DFT results

PBE run on Hf2W3N5 (P-6m2) finished: V/N = 11.0 Å³ per atom